Simulation summary

The band of the Si-O stretch of OH bonded to Si (mixed with the bend of OH bonded to Si; motion of the slab's own bonds; the lower in wavenumber of 2 such; one mode per cell) at the reacting site after the step O-SiMe3* + BCl3 → O-BCl2* + SiMe3Cl (earlier: SiMe3(NMe2) binds at O-H and loses NMe2 as HNMe2) on hydroxylated α-cristobalite SiO2(101) (single silanols, 4.9 OH/nm²) (1.6 nm² cell) was studied in PBEsol (remark: not checked against measurements; the product may have lower forms; rough, from few k-points), where its infrared intensity (per cell, summed over both in-plane directions) equals 24 km/mol.